DFT results

SnSiGe2 (P-4m2), neutral Si-on-Ge antisite, 32-atom cell by DFT (PBE) => average outward movement of the atoms coordinating the defect site -0.043 Å, maximum displacement of a host atom from its unrelaxed position 0.046 Å
Hf5Al2C3 (R-3m, rhombohedral), V_Al^{0} center, 30-atom supercell by DFT (PBE) => average outward movement of the atoms coordinating the defect site 0.002 Å, maximum displacement of a host atom from its unrelaxed position 0.050 Å
beta-Ti3Au, V_Ti^{0} center, 32-atom supercell by r2SCAN meta-GGA => average outward movement of the atoms coordinating the defect site -0.022 Å, maximum displacement of a host atom from its unrelaxed position 0.248 Å
ZrHfCN (P4/mmm), neutral C vacancy, 32-atom cell by DFT (PBEsol) => average outward movement of the atoms coordinating the defect site 0.079 Å, maximum displacement of a host atom from its unrelaxed position 0.082 Å
GeSi11 (Pmm2, orthorhombic), V_Si^{0} center (site 5 of 7), 24-atom supercell by r2SCAN meta-GGA => average outward movement of the atoms coordinating the defect site -0.112 Å, maximum displacement of a host atom from its unrelaxed position 0.319 Å
ε-Fe3N, V_N^{0} center, 24-atom supercell by DFT (PBEsol) => average outward movement of the atoms coordinating the defect site -0.051 Å, maximum displacement of a host atom from its unrelaxed position 0.052 Å
Li3TaO4 (Pmn2_1, orthorhombic), Li_Ta^{0} center, 32-atom supercell by DFT (PBEsol) => average outward movement of the atoms coordinating the defect site -0.214 Å, maximum displacement of a host atom from its unrelaxed position 0.717 Å
BaZrO3 (I4/mcm), neutral Zr vacancy, 30-atom cell by DFT (PBE) => average outward movement of the atoms coordinating the defect site 0.095 Å, maximum displacement of a host atom from its unrelaxed position 0.147 Å
MnCoGa2 (I4/mmm), neutral Ga-on-Mn antisite, 32-atom cell by DFT (PBEsol) => average outward movement of the atoms coordinating the defect site 0.019 Å, maximum displacement of a host atom from its unrelaxed position 0.129 Å
normal spinel Mg2TiO4 (Fd-3m), neutral Mg vacancy, 28-atom cell by DFT (PBE) => average outward movement of the atoms coordinating the defect site 0.147 Å, maximum displacement of a host atom from its unrelaxed position 0.167 Å
K2As2SnS6 (P-3, trigonal), V_As^{0} center, 33-atom supercell by DFT (PBE) => average outward movement of the atoms coordinating the defect site -0.716 Å, maximum displacement of a host atom from its unrelaxed position 1.892 Å
Hf2TiCN2 (P3m1, trigonal), V_Ti^{0} center, 24-atom supercell by r2SCAN meta-GGA => average outward movement of the atoms coordinating the defect site 0.093 Å, maximum displacement of a host atom from its unrelaxed position 0.114 Å
ordered InP0.75As0.25 (Amm2, orthorhombic), V_In^{0} center (next to 1 As and 3 P), 32-atom supercell by DFT (PBEsol) => average outward movement of the atoms coordinating the defect site -0.321 Å, maximum displacement of a host atom from its unrelaxed position 0.569 Å
ordered W0.5Mo0.5Se2 (P-6m2, hexagonal), Se_Mo^{0} center, 24-atom supercell by rev-vdW-DF2 => average outward movement of the atoms coordinating the defect site 0.104 Å, maximum displacement of a host atom from its unrelaxed position 0.175 Å
Al6N5P (P3m1, trigonal), V_Al^{0} center (site 1 of 6), 36-atom supercell by DFT (PBEsol) => average outward movement of the atoms coordinating the defect site 0.390 Å, maximum displacement of a host atom from its unrelaxed position 0.550 Å
ordered InSb0.75As0.25 (P-43m, cubic), V_As^{0} center, 32-atom supercell by DFT (PBEsol) => average outward movement of the atoms coordinating the defect site -0.335 Å, maximum displacement of a host atom from its unrelaxed position 0.335 Å